Compound & Symmetry & Theory & Remark & E$_{f}$ [eV/atom] \\
\hline
Sc$_{2}$HfCoB$_{4}$ & C2/m & GGA-PBE & - & -0.35 \\
In$_{4}$NPAs$_{2}$ & R3m & GGA-PBEsol & - & 0.00 \\
CaCuNiP$_{2}$ & I-4m2 & r²SCAN & doubtful: it includes the strain energy of another functional's geometry & -0.79 \\
HfSi$_{3}$O$_{8}$ & Fmm2 & SevenNet-l3i5 (machine-learned potential) & - & -2.91 \\
AuGaCl$_{4}$ & C2/m & PET-MAD-S 1.6 (machine-learned potential) & doubtful: it includes the strain energy of another functional's geometry & -0.80 \\
SnGe$_{2}$SiO$_{8}$ & Pmmm & GGA-PBE & - & -1.72 \\
Sc$_{5}$BN$_{6}$ & P3m1 & PET-OMAD-S (machine-learned potential) & - & -1.44 \\
TiMoCN & R3m & GGA-PBE & - & -0.75 \\
TaNbCN & Pmm2 & SevenNet-0 (machine-learned potential) & - & -0.59 \\
AgCuHg & Imma & PW91 & - & -0.03 \\
BiRuO3 & R3m & GGA-PBEsol & - & -0.89 \\
NbW$_{3}$C$_{2}$N$_{2}$ & Pmm2 & GGA-PBEsol & - & -0.58 \\